ZrMg₂O₄ in Imma was studied in MACE-MPA-0 (machine-learned potential), where its Hill shear modulus equals 69.03 GPa, its VRH-averaged elastic modulus E equals 177.8 GPa, its ν_VRH equals 0.288, its longitudinal wave speed c_L in a polycrystal equals 7.654 km s⁻¹, its shear sound speed (polycrystalline) equals 4.178 km s⁻¹ and its Debye temperature derived from elastic moduli equals 602.1 K.